Simulation summary

According to GGA-PBEsol, CaYPd₄Si₂P₂ (space group P4mm, #99) (uniaxial [110] strain of +3%) has a volume of 16.6 Å³/atom.